We ran r²SCAN with HSE06 band edges on antisite calcium on the gallium sublattice (Ca_Ga) in Ga2CaSe4 in Fddd, No. 70 (Wyck. 32h, x/a = 0.08, y/b = 0.3, z/c = 0.25) (remark: further charges may be stable) and found that its photoluminescence linewidth at 300 K for recombination of a conduction-band electron with the defect in charge state 0 is 0.41 eV.
When As on Si's site next to Cl on C's site in 4H-SiC in P63mc is calculated with HSE06 (remark: As_Si–Cl_C(+4) may not be converged; shallow levels aren't counted), the highest thermodynamically stable charge state is 4 e.
We ran HSE06 on the cadmium vacancy (V_Cd) in CdRbCl3 in Pnma, No. 62 (remark: further charges may be stable) and found that its (2+/0) transition level above the valence band is 0.73 eV, its (2+/0) transition level below the conduction band is 4.39 eV, its (0/2−) transition level above the valence band is 1.98 eV and its (0/2−) transition level below the conduction band is 3.14 eV.
We ran r²SCAN with HSE06 band edges on Zn3BeO4 in Pmn21 and found that its n-type pinning energy below the conduction band minimum is -0.89 eV.
When the (100) surface of Ho2Au2Sn in P42/mnm (ending in 2 Sn over 2 Au) is calculated with r2SCAN, the work function Φ is 4.5 eV.
We ran r²SCAN with HSE06 band edges on a native yttrium interstitial (Y_i) in YCN2F in P21/m, No. 11 and found that its number of unpaired spins in charge state +3 is 0.00, its number of unpaired spins in charge state +1 is 0.00, its number of unpaired spins in charge state 0 is 1, its number of unpaired spins in charge state -1 is 0.00 and its number of unpaired spins in charge state -3 is 0.00.
When the (100) surface of CrO2F2 in P21/c, No. 14 (outermost layer O, subsurface O and Cr) is calculated with r²SCAN+rVV10, the surface energy γ is 0.1 J m⁻².
When a neutral Hf vacancy in SrHfO3 in Pnma (Hf-rich) is calculated with r2SCAN, the energy of formation is 16.7 eV.